{"formula": "IrO2", "sg": "No. 136", "case": "rutile-type structure, in tension along [100], other stresses relaxed", "xc": "RPBE", "remark": "the same calculation in r2SCAN missed its lab check", "theoretical tensile strength, taken at the first true-stress peak [GPa]": 41.7}
{"formula": "bare amorphous InGaZnO4", "case": "N atom (bonded to 2 C and In, and to Zn of the surface) of intact adsorbed In(NMe2)3, coverage 0.86 per nm²", "xc": "r2SCAN+rVV10", "remark": "one small patch, and a learned potential made the glass", "length of the shortest nitrogen–carbon bond [Å]": 1.46, "maximum N–C bond length [Å]": 1.47, "internuclear distance of the nitrogen-indium bond [Å]": 2.24, "distance from adsorbate N to the bonded surface Zn atom [Å]": 2.03, "vertical distance above the highest heavy atom of the adsorbate-free surface [Å]": 0.4}
{"formula": "wurtzite GaN", "case": "interstitial H atom next to Li on the Ga site, charge -1, C3v symmetry, local vibrational mode: the 5th highest of 6, 2-fold degenerate, in a phonon gap", "xc": "DFT (r2SCAN)", "remark": "its lab check passed, but had no case like this", "ω_harm [cm⁻¹]": 407, "ω_harm (defect H → D) [cm⁻¹]": 399}
{"formula": "the gas-phase dissociation CuCl(PMe3)⁻ → Cu(PMe3) + Cl⁻", "xc": "ωB97M-V//ωB97X-D3(BJ)", "remark": "not checked against measurements; the ion is at best metastable; a dipole-bound anion wouldn't show in this basis", "dissociation energy D_0 [eV]": 1.04}
{"formula": "the gas-phase reaction Sn(NMe2)2 → SnH(NMe2) + MeN=CH2", "xc": "CCSD(T)//PBE0-D3(BJ)", "remark": "not checked against measurements", "reaction enthalpy ΔHr at T = 298 K [kJ/mol]": 123.8}
{"formula": "SiH2OC(CH3)(CHC(CH3)(O))(ads) → SiHOC(CH3)(CHC(CH3)(O))(ads) + H(ads) on Mo(321)", "xc": "RPBE//rev-vdW-DF2", "remark": "not checked against measurements", "surface reaction energy ΔE, each adsorbate in its own cell [eV]": -0.87}
{"formula": "amorphous Si3N4 with 4.3 NH2 and 4.3 NH per nm²", "case": "HfCl4 adsorbed on a full inhibitor layer of acetylacetone (enol) (bound by Hacac + NH2* → C5H7O2* + NH3; 3.4 per nm²), less one molecule per cell,, 1.16 nm² cell", "xc": "ωB97M-V//r2SCAN+rVV10", "remark": "not checked against measurements; one patch of a glass that a learned potential made; the slab has a lower form", "adsorption energy of the intact molecule, negative when bound [eV]": -1.56}
{"formula": "the aqueous cleavage of the Si-N bond of SiF3-NHSiH3 (a cluster model of silicon nitride) by HCl", "case": "3 further explicit waters, etchant at 1 mol/L, its parts already together, an alternative to the lowest path found, associative path", "xc": "ωB97M-V/SMD//B3LYP-D4", "remark": "this method missed its lab check; ωB97M-V's Si-N barriers are far below those from measured etch rates", "Gibbs free energy of activation ΔG‡ at 25 °C for the greatest climb from the reactants or any previously reached minimum [kJ/mol]": 63.8}
{"formula": "Ru(0001), with a quarter layer of O in hcp hollows (2×2)", "case": "Ru atom (in C9H9O3Ru; bonded to 7 C) of the adsorbed product of the step Ru(dmbd)(CO)3 → C9H9O3Ru* + H* (Ru(dmbd)(CO)3 dissociates at a C-H bond of one of the diene's methyls; dmbd = 2,3-dimethylbutadiene), coverage 0.99 per nm²", "xc": "PBEsol ΔSCF on r2SCAN+rVV10 geometries", "remark": "its lab check passed, but had no case like this; the product may have lower forms; less sure for a transition metal in a compound", "Ru 3d5/2 core-level binding energy (CLBE, Fermi-level reference, aligned to one measured peak) [eV]": 280.78, "binding energy offset of the ruthenium 3d5/2 photoemission peak from the substrate's own peak [eV]": 0.79}
{"formula": "diamond cubic Si", "sg": "No. 227", "case": "Zn–vacancy pair, minimum-energy configuration at every charge state", "xc": "hybrid DFT (HSE06)", "remark": "the spin is unsure; energies and stresses disagree on it", "relaxation volume in charge state -2 with the Fermi level at the valence band maximum [Å3]": -11.8, "relaxation volume of the defect with charge -2, electron chemical potential at the CBM [Å3]": -6.1}
{"formula": "SiO2-covered Si(110)", "case": "Si atom (bonded to 3 Si at 2.37 to 2.53 Å; 2.0 Å from the defect's centre; 3.0 Å into the Si from the interface) at a Si vacancy (charge 0; 4.8 Å into the Si from the interface) in a stack", "xc": "PBEsol ΔSCF on HSE06 geometries", "remark": "atoms' shifts narrowly missed their lab check; one small model of the interface; the frozen core made Si's shifts 12% too large in test molecules", "XPS binding-energy shift of Si 2p from the same atom's defect-free value [eV]": 0.13, "Si 2p chemical shift due to initial-state effects, relative to the same atom in the defect-free system [eV]": 0.56, "ΔEB^final(Si 2p), screening term only, vs. the same atom without the defect [eV]": -0.43}
{"formula": "rutile SnO2", "case": "Sb on the Sn site next to N on the O site, charge state 0", "xc": "DFT (r2SCAN)", "average Bader charge of 2 O atoms 3.2 Å from the defect center [e]": -1.29, "average Bader charge of 2 O atoms 3.3 Å from the defect center [e]": -1.29, "average Bader charge of 2 O atoms 3.9 Å from the defect center [e]": -1.29, "Bader charge of one Sn atom 4.1 Å from the defect center [e]": 2.57}
{"formula": "gas-phase dissociative ionization e⁻ + GeH2(iBu) → GeH2⁺ (as loosely held pieces) + iBu + 2 e⁻", "xc": "B2GP-PLYP-D3(BJ)//ωB97X-D3(BJ)", "remark": "not checked against measurements", "thermodynamic energy threshold E_thr at 0 K [eV]": 10.84}
{"formula": "a-In–Ga–Zn–O with cation ratio In:Ga:Zn = 2:1:2", "case": "O atom (bonded to 1 Ga and 3 Zn; 3.45 Å from the defect) at interstitial H (charge -1; as a hydroxyl; nearest metals Ga at 2.4 Å, Zn at 2.4 Å, Zn at 2.6 Å, Zn at 2.7 Å and Zn at 2.9 Å)", "xc": "DFT (r2SCAN)", "remark": "such values missed their lab check; a learned potential made the glass; metals trap two of the electrons, and in HSE06 such forms are almost never as stable as charge +1; includes a lasting rearrangement of the glass", "nuclear quadrupole coupling constant C_Q of ¹⁷O [MHz]": -2.95, "quadrupolar asymmetry": 0.23}
{"formula": "surface-fluorinated β-Ga2O3(010), 11.6 F nm⁻²", "case": "reaction Ga(OCH3)* + F* + CH3OH(g) → Ga(OCH3)2* + HF(g) at a top Ga atom (originally bonded to 3 F and 2 O), 1.37 nm² surface cell", "xc": "RPBE//r2SCAN+rVV10", "remark": "not checked against measurements; the surface is metastable, as it has a lower form", "reaction energy for uptake of the ligand [eV]": 0.25}
{"formula": "bare (110)-oriented tungsten surface", "case": "ordered monolayer of the phosphonic acid C4H11O3P (R-PO(OH)2 → RPO3H* + ½ H2, R = butyl), 4.72 molecules/nm², 1 per cell", "xc": "BEEF-vdW on rev-vdW-DF2 geometries", "remark": "this kind of calculation missed its lab check; such changes were mostly too negative", "work function change upon coating [eV]": -3.05}